First-principles data

When the surface reaction CH3CCCCH* + O* ⟶ CH2CCCCH* + OH* on the Mo(110) slab is calculated with optB88-vdW//rev-vdW-DF2 (remark: not checked against measurements), the reaction energy with each species adsorbed separately is 1.18 eV.

When the reaction SnCl2(g) → SnCl2* (addition to dangling bonds; the Sn atom bridges the two sites) at the two atoms of one dimer (bare Si and bare Si) on clean Si(001)-2×1 (2.36 nm² cell) is calculated with RPBE//r2SCAN+rVV10 (remark: not checked against measurements; other bonds change too), the overall reaction energy, from the separated reactants to the product is -1.36 eV.

We ran r2SCAN+rVV10//rev-vdW-DF2 on the surface reaction cyclo[C(CH2CH3)CH(O)CHCHCHCH](ads) → cyclo[C(CH2CH2)CH(O)CHCHCHCH](ads) + H(ads) on Ru(10-15) (remark: not checked against measurements) and found that its reaction energy with each species adsorbed separately is -0.40 eV.

When the etch step (*Ge)GeF3 + H(g) → *Ge• + GeHF3(g) (H• breaking the last Ge-Ge back bond; once the site has reacted with 2 F2) on Si0.5Ge0.5(100)-(2×1), with one F on each dimer atom (surface area of 1.22 nm² per cell) is calculated with HSE06-D3(BJ)//r2SCAN+rVV10 (remark: not checked against measurements; one random arrangement of the alloy), the ΔE (separated reactants → separated products) is -1.29 eV.

We ran r2SCAN+rVV10//rev-vdW-DF2 on the reaction Al(N(CH3)2)3Cl* → Al(N(CH3)2)2Cl* + N(CH3)2* on Al-terminated γ-TiAl(110) (remark: this method puts whole depositions too far uphill; the slab's lower magnetic state isn't used) and found that its reaction energy with each species adsorbed separately is -0.56 eV.

We ran HSE06-D3(BJ)//r2SCAN+rVV10 on the reaction O-[C4H12NSi]* + MoO2Cl2 → O-MoOCl2(O[C4H12NSi])* at a full inhibitor layer of bis(dimethylamino)dimethylsilane (bound by SiMe2(NMe2)2 + H* → SiC4H12N* + C2H7N; 0.7 per nm²) on methylated a-SiO2 (SiOCH model) with 2.8 Si-CH3 and 1.4 OH per nm² (A = 1.45 nm² per cell) (remark: not checked against measurements; one patch of a glass that a learned potential made; the slab may have a lower form) and found that its ΔE_rxn (separated reactants → adsorbed products) is -0.30 eV.

We ran rev-vdW-DF2 on the surface reaction CH2CHCCHCHCHC* + O* ⟶ CHCHCCHCHCHC* + OH* on the Rh(111) slab (remark: not checked against measurements) and found that its reaction energy with each species adsorbed separately is 0.16 eV.

When the elementary step CH3C(N)NC(CH2)CH2* + * → CH2C(CH2)N* + CH3CN* on Cu(111) is calculated with r2SCAN+rVV10//rev-vdW-DF2 (remark: not checked against measurements), the reaction energy with each species adsorbed separately is 0.97 eV.

When the reaction O-H* + MoCl5 → O-MoCl4* + HCl at a full inhibitor layer of bis(dimethylamino)dimethylsilane (bound by SiMe2(NMe2)2 + 2 H* → SiC4H13N* + C2H7N; 2.0 per nm²), less one molecule per cell, on amorphous WO3 with an OH density of 4.1 nm⁻², as a model of native W oxide (A = 1.46 nm² per cell) is calculated with HSE06-D3(BJ)//r2SCAN+rVV10 (remark: not checked against measurements; a product has no bond to the surface, and might desorb; a surface atom is drawn up, over an unknown barrier; one patch of a glass that a learned potential made), the ΔE_rxn (separated reactants → adsorbed products) is -2.08 eV and the reaction energy between isolated reactants and isolated products is -1.91 eV.

We ran r2SCAN+rVV10 on the reaction HexSH → C6H13S* + H* (by S-H scission; HexSH = hexanethiol) on clean (110) surface of tungsten (A = 1.13 nm² per cell) (remark: not checked against measurements) and found that its ΔE_rxn (separated reactants → adsorbed products) is -4.10 eV.

We ran rev-vdW-DF2//r2SCAN+rVV10 on the reaction N-H* + Ru(C6H6)(chd) → N-Ru(chd)(C6H6·H)* (Ru(C6H6)(chd) = (benzene)(1,3-cyclohexadiene)ruthenium) on NH2/NH-terminated amorphous Si3N4 (4.3 NH2/nm², 4.3 NH/nm²) (A = 1.16 nm² per cell) (remark: not checked against measurements; its edge-sharing tetrahedra may be unusually reactive; one patch of a glass that a learned potential made; the slab has a lower form) and found that its E(adsorbed products) − E(separated reactants), with the surface annealed is 0.66 eV.

When the formation of MoO* and N* from MoON* on the Mo/N-terminated β-Mo2N(001) slab is calculated with RPBE//rev-vdW-DF2 (remark: this method puts whole depositions too far uphill), the reaction energy with each species adsorbed separately is 0.35 eV.

We ran r2SCAN+rVV10 on the reaction PhSH → SPh* + H* (by S-H scission, with the H going to the surface's N; PhSH = benzenethiol) on clean TiN(100) (A = 1.16 nm² per cell) (remark: not checked against measurements) and found that its ΔE_rxn (separated reactants → adsorbed products) is -1.52 eV.

We ran r2SCAN+rVV10//rev-vdW-DF2 on the reaction CH3CN* → CH3C* + N* on Ir(111) (remark: not checked against measurements) and found that its reaction energy with each species adsorbed separately is -1.00 eV.

We ran r2SCAN+rVV10//rev-vdW-DF2 on Al(CH3CH(CH2)CH3)(acac)* dissociation into Al(acac)* and CH3CH(CH2)CH3* on Al/Sc-terminated Al3Sc(111) (acac: acetylacetonate) (remark: this method puts whole depositions too far uphill) and found that its reaction energy with each species adsorbed separately is 0.51 eV.

We ran RPBE//rev-vdW-DF2 on the reaction SiBrI* → SiBr* + I* on Si-terminated TaSi2(10-12) (remark: not checked against measurements; the surface itself rearranges) and found that its reaction energy with each species adsorbed separately is -0.73 eV.